DFT results

Crystal & Space group & Case & Method & Formation energy [eV per atom] \\
\hline
CuGePSe & #25 & non-spin-polarized & r2SCAN meta-GGA & -0.18 \\
Al$_{2}$ScB$_{6}$ & #191 & - & r2SCAN+rVV10 & -0.35 \\